We ran PET-OMAD-S (machine-learned potential) on LaAu [Cmcm] (+4.5% shear strain between [100] and [001]) (remark: doubtful: it relaxed to a cell whose proportions differ from the given one's by over 8%) and found that its energy relative to the unstrained cell is 3.760 meV/atom and its shear stress is 1.024 GPa.
When a freestanding sheet of Mo3S4Te2 (-0.8% uniaxial strain along a shortest lattice vector) is calculated with Stillinger-Weber (force field), the energy relative to the unstrained cell is 0.509 meV/atom and the uniaxial stress, positive in tension is -0.653 N/m.
When corundum-type titanium(III) oxide [R-3c] (+1% uniaxial strain along [11-20], other dimensions held) is calculated with GGA-PBE, the energy relative to the unstrained cell is 0.971 meV/atom and the uniaxial stress, positive in tension is 3.249 GPa.
We ran GGA-PBE on alpha-quartz SiO2 [P3221] (+0.5% biaxial strain in the (0001) plane) and found that its energy relative to the unstrained cell is 0.186 meV/atom and its mean in-plane stress, positive in tension is 0.447 GPa.
We ran PET-OMAD-S (machine-learned potential) on Ge3Si7 [Imm2] (+1.5% biaxial strain in the (001) plane) and found that its energy relative to the unstrained cell is 3.718 meV/atom and its mean in-plane stress, positive in tension is 1.879 GPa.
When WSnS4 [Imma] (-1% biaxial strain in the (001) plane) is calculated with MACE-MPA-0 (machine-learned potential), the energy relative to the unstrained cell is 1.316 meV/atom and the mean in-plane stress, positive in tension is -0.989 GPa.
We ran GGA-PBEsol on ferroelectric lithium niobate (+1.6% uniaxial strain along [0001], other dimensions held) and found that its energy relative to the unstrained cell is 1.625 meV/atom and its uniaxial stress, positive in tension is 3.672 GPa.
We ran GGA-PBEsol on Sc6InN7 [R-3m] (+3% biaxial strain in the (0001) plane) (remark: doubtful) and found that its energy relative to the unstrained cell is 28.27 meV/atom.
When HfTi6N7 [I4/mmm] (+1% biaxial strain in the (001) plane) is calculated with GFN1-xTB (tight binding), the energy relative to the unstrained cell is 2.875 meV/atom and the mean in-plane stress, positive in tension is 4.093 GPa.
We ran GGA-PBEsol on InGaPSb [P3m1] (-2.4% biaxial strain in the (0001) plane) and found that its energy relative to the unstrained cell is 13.62 meV/atom and its mean in-plane stress, positive in tension is -3.446 GPa.
We ran AM05 on tetragonal LaOCl [P4/nmm] (+1.5% biaxial strain in the (001) plane) and found that its energy relative to the unstrained cell is 3.421 meV/atom and its mean in-plane stress, positive in tension is 1.858 GPa.
When BaSrFeBiO6 [F-43m] (+1.2% biaxial strain in the (001) plane) is calculated with MACE-MPA-0 (machine-learned potential) (remark: not the ground state), the energy relative to the unstrained cell is 2.724 meV/atom and the mean in-plane stress, positive in tension is 2.504 GPa.